| Formula | Space group | Functional | ΔE_mix vs. I4/mmm Bi2O2Te and I4/mmm Bi2S2Te [meV per atom] |
|---|---|---|---|
| Bi2SOTe | I-4m2 | SevenNet-l3i5 (machine-learned potential) | 165.8 |